formula; system; method; remark; ⁷³Ge isotropic HF parameter a [MHz]; uniaxial part (A∥ − A_iso)/2 of the Ge-73 hyperfine tensor [MHz]
germanium-I; S-C pair (SGe–CGe), at the measured lattice, charge +1, spin 1/2, about C3v symmetry, nucleus: Ge with 4 Ge at 2.44 to 2.45 Å, 6.37 Å from the atom with the most spin, mean of 3 alike; DD-PBE0 on HSE06 geometries; the isotropic part lacks core polarization; -1.30; -0.52